1. trigonal SnGe$_{9}$Si$_{6}$ (#156), neutral Ge vacancy (VGe) (site 8 of 9), supercell of 48 atoms: GFN1-xTB (tight binding) theoretical highest occupied to lowest unoccupied eigenvalue gap 0.000 eV
2. R-phase bismuth iron oxide, Pb atom occupying a Fe lattice site (PbFe), substitution level 1/6: r2SCAN meta-GGA theoretical highest occupied to lowest unoccupied eigenvalue gap 0.510 eV
3. trigonal InAs (indium monoarsenide) (#156), Sn atom occupying an In lattice site (SnIn), substitution level 1/18: DFT-LDA theoretical highest occupied to lowest unoccupied eigenvalue gap 0.000 eV
4. monoclinic Li$_{6}$LaYBi$_{4}$ (#10), neutral native Li interstitial (Li$_{\mathrm{i}}$), supercell of 24 atoms: PW91 theoretical highest occupied to lowest unoccupied eigenvalue gap 0.000 eV
5. orthorhombic Rb$_{2}$K$_{2}$OBr$_{2}$ (#44), Ba atom occupying a K lattice site (BaK) (6-fold site), 25% Ba substitution: LAK theoretical highest occupied to lowest unoccupied eigenvalue gap 0.000 eV
6. trigonal ZrTiS$_{2}$Se$_{2}$ (#156), As atom occupying a Se lattice site (AsSe) (next to 3 Zr), 12.5% As-doped, under -3% (0001) epitaxial strain: GFN1-xTB (tight binding) (remark: doubtful: it relaxed to a cell whose proportions differ from the given one's by over 8%) theoretical highest occupied to lowest unoccupied eigenvalue gap 0.000 eV
7. trigonal GaInAs$_{2}$ (#156): PBE+D3 theoretical highest occupied to lowest unoccupied eigenvalue gap 0.000 eV
8. hexagonal Ag$_{2}$InGaO$_{4}$ (#187), N atom occupying an O lattice site (NO) (site 2 of 4), 12.5% N substitution: B3LYP+D4 (remark: doubtful: the moment doesn't fit the electron count, so bands are partly filled on this k-mesh) theoretical highest occupied to lowest unoccupied eigenvalue gap 0.000 eV, net spin magnetization integrated over the cell 0.600 μ_B, maximum local spin moment 0.485 μ_B
9. orthorhombic SnGeSeTe (#31), Bi atom occupying a Sn lattice site (BiSn), with 12.5% bismuth and -3% equibiaxial strain parallel to (010) in the ordered crystal's frame: r2SCAN+rVV10 theoretical highest occupied to lowest unoccupied eigenvalue gap 0.000 eV
10. orthorhombic Sn$_{2}$GeSiO$_{8}$ (#44), Bi atom occupying a Sn lattice site (BiSn) (site 2 of 2), 16.7% Bi substitution: r2SCAN meta-GGA theoretical highest occupied to lowest unoccupied eigenvalue gap 0.000 eV
11. Mg6S5Se (P3m1), Sb substituting for Se, 1 in 4: HSE06 hybrid DFT theoretical highest occupied to lowest unoccupied eigenvalue gap 0.000 eV
12. monoclinic InGa$_{2}$As$_{3}$ (#4), Ge atom occupying a Ga lattice site (GeGa) (site 1 of 2), substitution level 1/8: GGA-PBEsol theoretical highest occupied to lowest unoccupied eigenvalue gap 0.000 eV